bare MgO(100), surface Mg atom (bonded to 5 O, and to O of the adsorbate; 0.1 Å above the adsorbate-free surface's top heavy atom) beside intact adsorbed hexafluoroacetylacetone (enol), coverage 0.71 per nm²
functional: HSE06 ΔSCF on r²SCAN+rVV10 geometries
remark: its lab check passed, but had no case like this; at best metastable, as a reacted form is lower; a bond of the surface opens
EB(Mg 2p3/2) − EB(substrate Mg 2p3/2): 0.67 eV

lanthanum interstitial in amorphous Ru₇₂B₂₈, seeded in the largest open-volume sites and relaxed, site-averaged
functional: r²SCAN
remark: a learned potential made the glass
atoms-in-molecules (AIM) charge on La at the saddle of the easiest diffusion jump: 1.35 e
La Bader volume in the transition state for the lowest-barrier migration hop: 17.9 Å³
μ(La) at the saddle point, lowest-barrier hop: 0 Bohr magnetons
dNN(La) at the saddle point of the lowest-barrier hop: 2.68 Å

Ge(110), with one H on each top Ge atom, etch step (*Ge)(*GeH)2Ge(OCH3) + H2O(g) → (*Ge)(*GeH)Ge(OCH3)(OH) + *GeH2 (H2O breaking the Ge-Ge chain bond), 1.36 nm² cell
functional: transition-state theory on rev-vdW-DF2//r²SCAN+rVV10
remark: r2SCAN+rVV10 missed its lab check on barriers
base-10 logarithm of the reaction rate in s⁻¹ per unoccupied site, starting from the gaseous reactant at 1 Torr and 25 °C: -25.8
base-10 logarithm of the reaction rate in s⁻¹ per unoccupied site, starting from the gaseous reactant at 1 Torr and 250 °C: -13.7
base-10 logarithm of the reaction rate in s⁻¹ per unoccupied site, starting from the gaseous reactant at 1 Torr and 600 °C: -7.1
log10 k (k in s⁻¹, reaction from the adsorbed state, 25 °C): -19.9
log10 k (k in s⁻¹, reaction from the adsorbed state, 250 °C): -6.5

the reaction Ru(acac)2(CO)2* → Ru(acac)(CO)2* + acac* on Ru(0001) precovered with 15.7 Zn per nm², 1.59 nm² cell, acac: acetylacetonate
functional: rev-vdW-DF2
remark: this method missed its lab check on clean surfaces' barriers; DFT didn't follow the whole path; it binds differently on the clean surface; the clean surface's value is doubtful
ΔEa,app (covered − clean), with gas-phase reference states: 2.74 eV

the gas-phase ligand exchange Rh(CH2CHCH2)(CO)2 + GeH4 → RhH(CO)2 + GeH3CH2CHCH2
functional: PW6B95-D3(BJ)//ωB97X-D3(BJ)
remark: not checked against measurements
ΔHr(T = 298 K): 127.2 kJ mol⁻¹

rutile TiO2 [P42/mnm], Re on Ti's site, charge 0, spin 3/2, about D2h symmetry, nucleus: Ti with 6 O at 1.93 to 1.99 Å, 3.57 Å from the atom with the most spin, mean of 4 alike
functional: HSE06
remark: hardly checked against measurements for such a metal; much of the isotropic part may be the PAW potential's error; the orbital term is left out, and may be large
⁴⁷Ti Fermi contact term a_iso: -0.89 MHz

reaction intermediate of MoBr₄ + BCl₃ → MoBr₃Cl + BBrCl₂ (ligand exchange, gas phase), triplet spin state, new bonds formed and old bonds not yet broken
functional: ωB97M-V//ωB97X-D3(BJ)
remark: not checked against measurements
ΔH(298 K) relative to separated reactants: 12.1 kJ mol⁻¹

parallel-stacked bilayer MoSi₂N₄ (AbBcBbA BcCaCcB), in-plane lattice strained -4% along both axes, site letters run upward, cations lowercase and anions uppercase
functional: HSE06 on r²SCAN+rVV10 geometries
remark: not checked against measurements
average electrostatic potential at the top-layer atoms relative to the bottom-layer atoms: 76.3 mV

molybdenum hemicarbide [Pbcn], Mn dopant on a C site
functional: optB86b-vdW on r²SCAN geometries
remark: not checked against measurements
Mn impurity formation energy, referenced to bulk Mn and diamond: 4.24 eV

β-Ga2O3 [C2/m], Li on Ga's site next to Si on Ga's site, charge +1, spin 1, on the Ga site with 4 O at a mean 1.84 Å and the Ga site with 4 O at a mean 1.84 Å, about C1 symmetry, nucleus: O with 3 Ga at 1.85 to 2.00 Å, 4.93 Å from the atom with the most spin
functional: HSE06
smallest-magnitude principal value of the ¹⁷O hyperfine tensor: -4.83 MHz
¹⁷O HFC principal value Aii (second largest in magnitude): -4.89 MHz
principal component of A(¹⁷O) with the largest absolute value: -38.6 MHz
core contribution to the ¹⁷O Fermi contact term: 9.48 MHz

BaSnO3 [Pm-3m], cubic perovskite structure, in tension along [100], other stresses relaxed
functional: HSE06 on r²SCAN geometries
remark: the same calculation in r2SCAN missed its lab check; in r2SCAN an instability sets in before the peak
ideal tensile strength (ITS) estimate at the critical strain from r2SCAN: 19.6 GPa

Si(100)-(2×1), with one F on each dimer atom, O atom (in CO2; bonded to C, and to Si of the surface) of reacted CO2 (inserted into a surface Si-Si bond), coverage 0.85 per nm²
functional: HSE06 ΔSCF on r²SCAN+rVV10 geometries
remark: not checked against measurements; other products may be lower
ΔBE(O 1s) vs. O bonded to C in CO₂(g): -3.03 eV

B4 zinc monoxide, K dopant on a Zn site, -1 charge state, 1 × 10²⁰ defects per cm³, excluding scattering by free carriers, isotropic average
functional: PBEsol (partly with r²SCAN force constants) + T-matrix and Boltzmann transport
remark: the same calculation in r2SCAN missed its lab check on dopants that give free carriers
κL (300 K, defect mass perturbation only): 44.4 W/m-K

GaN(10-10) passivated with a single NH₂ on every outermost Ga and a single H on every outermost N, etch step *Ga + *NH2 + HCl(g) + H2O(g) → *Ga-Cl + H2O(g) + NH3(g) (HCl turning NH2 into NH3, with H2O as the proton's relay), 0.99 nm² surface cell
functional: HSE06-D3(BJ)//r²SCAN+rVV10
calculated initial thin-slab band gap including surface states: 3.57 eV
highest occupied orbital energy of the initial slab on the absolute vacuum scale: -5.73 eV
position of the slab's lowest empty level prior to reaction, with the vacuum level set to zero: -2.15 eV
calculated gap between the highest occupied and lowest unoccupied levels of the thin slab, surface states included, after the step and loss of any gaseous product: 3.58 eV
highest occupied energy level of the slab relative to vacuum after the reaction step and removal of any gaseous product: -6.15 eV
lowest unoccupied eigenvalue of the reacted slab, referenced to the vacuum level, with no gas-phase products present: -2.57 eV

amorphous indium gallium oxide with an atomic In:Ga ratio of 2:1, O atom (bonded to 4 In at 2.12 to 2.25 Å), sample 4, generated by quenching, no defect introduced
functional: r²SCAN with semicore states
remark: such values missed their lab check; a learned potential made the glass; the sign means little, as η is near 1
C_Q(¹⁷O): -2.53 MHz

the aqueous cleavage of the Sc-O bond of ScCl2(H2O)-OSc(OH)2(H2O) (a cluster model of Sc2O3) by water, 3 further explicit waters, in pure water, hydrolysis
functional: r²SCAN-D4/SMD//B3LYP-D4
remark: this method missed its lab check; the metal has fewer neighbors than in many solids, so may react far more easily than its film; the metal may hold too few waters; ωB97M-V's barriers on metals are below measured ones; forms with a further bridge, which can be much lower, were left out
maximum Gibbs energy rise from the reactants or any minimum to a later transition state at 25 °C: 49.3 kJ mol⁻¹
log₁₀(k_TST/s⁻¹) per bond (pure H₂O, 25 °C): 4.2